Computed values

compound; symmetry; theory; result
Ti2RuRh; Fm-3m, cubic; r2SCAN; "plasma frequency 4.58 eV; rms Fermi velocity 3.71 ×10⁵ m/s; resistivity times mean free path 9.28 ×10⁻¹⁶ Ω m²"
MnZn2Ga; P4/mmm; r2SCAN; "plasma frequency 6.82 eV; rms Fermi velocity 9.00 ×10⁵ m/s; resistivity times mean free path 10.7 ×10⁻¹⁶ Ω m²; lowest plasma frequency 6.62 eV; highest plasma frequency 6.91 eV; resistivity times mean free path along best axis 10.4 ×10⁻¹⁶ Ω m²"
Hf5MnCo4; P4/mmm, tetragonal; r2SCAN; "plasma frequency 3.62 eV; rms Fermi velocity 4.16 ×10⁵ m/s; resistivity times mean free path 16.9 ×10⁻¹⁶ Ω m²; lowest plasma frequency 3.19 eV; highest plasma frequency 3.81 eV; resistivity times mean free path along best axis 15.8 ×10⁻¹⁶ Ω m²"
AgNiTc2O8; C2/m; r²SCAN+U; "plasma frequency 0.75 eV; rms Fermi velocity 0.96 ×10⁵ m/s; resistivity times mean free path 90.9 ×10⁻¹⁶ Ω m²; lowest plasma frequency 0.58 eV; highest plasma frequency 0.87 eV; resistivity times mean free path along best axis 70.5 ×10⁻¹⁶ Ω m²"